First-principles data

intermetallic Zr<sub>5</sub>IrGa<sub>2</sub> [I4/mmm] by DFT-PBEsol → formation energy from the elements -0.48 eV/atom
intermetallic EuIn<sub>4</sub>, film with its surfaces parallel to the (110) planes, ca. 9 Å thick, outermost indium exchanged for magnesium by hybrid DFT (HSE06) (remark: doubtful) → density of states within about 0.2 eV of the Fermi energy 0.287 states/eV per atom
Fe<sub>5</sub>Ni<sub>6</sub>Si (iron nickel silicide) [C2/m], neutral vacancy on the Fe sublattice (VFe) (next to 3 Fe, 8 Ni and 1 Si), 24-atom host supercell by hybrid DFT (HSE06) → density of states within about 0.4 eV of the Fermi energy 0.354 states/eV per atom, spin polarization near the Fermi level -35.42 %, M<sub>tot</sub> per cell 34.02 μB, highest spin magnetic moment among all atomic sites 3.377 μB
Ag1 Ge1 O5 Ta1 [C2/c], neutral vacancy on the Ge sublattice (VGe), 32-atom cell, chemical potentials of the pure elements by DFT-PBEsol → formation enthalpy 6.85 eV